First-principles data

trigonal CuZn18W17N36 (P3m1)
functional: DFT (r2SCAN)
remark: the magnetic order is undecided
magnetic moment per atom: 0.01 μ_B/atom

scheelite-type NaNdW2O8 (I-4)
functional: DFT (r2SCAN)
remark: 4f moments left out
magnetic moment per atom: 0.00 μ_B/atom

Sr16ScCr7Sb8O48 (I4/m)
functional: r²SCAN+U
magnetic moment per atom: 0.04 μ_B/atom

triclinic Ba16Zr3Ti12RuO48 (P1)
functional: HSEsol
remark: the magnetic order is undecided
magnetic moment per atom: 0.03 μ_B/atom

tetragonal MgZr2Cu (P4/mmm)
functional: DFT (r2SCAN)
magnetic moment per atom: 0.00 μ_B/atom

monoclinic AlV3O9 (C2/c)
functional: r²SCAN+rVV10
magnetic moment per atom: 0.00 μ_B/atom

NaCuTe (P4/nmm)
functional: r²SCAN+rVV10
magnetic moment per atom: 0.00 μ_B/atom

rhombohedral Ba4LaO5 (R-3m)
functional: DFT (r2SCAN)
magnetic moment per atom: 0.00 μ_B/atom